Crystal	Symmetry	Method	Result
CuZn3	Cmcm, no. 63	DFT (r2SCAN)	reflectance (450 nm) 69 %; reflectance (550 nm) 60 %; reflectance (633 nm) 44 %; reflectance (650 nm) 42 %
Co6IrPt	P-6m2, no. 187	DFT (r2SCAN)	log moment slope with log volume 0.57; hydrostatic bulk modulus 239 GPa
Rb3KAg2As2	Pm, no. 6	r2SCAN+rVV10	volume 31.3 Å³/atom
Hg4As2O7	Pnma	DFT (r2SCAN)	calculated band gap 1.68 eV